DFT results

## (11-23) Sc3HfIrPt3BiSb3 surface (space group R3m)
PBEsol results
remark: may be polar
E_surf: 1.58 J m-2